1. beta-CSi, Ti(i), defect charge of +4: r²SCAN direction-independent on-site spring constant k of titanium 43.9 eV/Å²
2. rutile O2Sn (No. 136), Ti(Sn), neutral charge state: HSE on-site IFC of Ti (softest axis) 14.3 eV/Å², middle eigenvalue of the on-site force-constant matrix of Ti 15.4 eV/Å², Ti self-force constant along the stiffest principal axis 22.8 eV/Å²
3. C (Fd-3m), Ti on C's site, neutral: GGA-PBEsol (remark: from a small supercell, whose images affect the defect strongly) on-site IFC of Ti (softest axis) 20.7 eV/Å², middle eigenvalue of the on-site force-constant matrix of Ti 57.1 eV/Å², Ti self-force constant along the stiffest principal axis 57.1 eV/Å²
4. wurtzite OZn, Ti(Zn), defect charge of +2: GGA-PBEsol on-site IFC of Ti (softest axis) 28.7 eV/Å², middle eigenvalue of the on-site force-constant matrix of Ti 30.8 eV/Å², Ti self-force constant along the stiffest principal axis 30.8 eV/Å²